Simulation summary

Q: What does LAK give for Si<sub>Mn</sub><sup>×</sup> (next to 8 Mn) in Heusler-type Mn<sub>3</sub>Si (32-atom supercell) (remark: doubtful)?
A: The electronic DOS in a window of about ±0.4 eV centered on the Fermi energy is 0.696 states/eV per atom and the electron spin polarization in an energy window around E<sub>F</sub> is 19.21 %.